Calculated properties

We ran PBE+U on Rb₂Fe₂Si₂O₇ (space group P-31m) and found that its ΔEf is -2.25 eV atom⁻¹.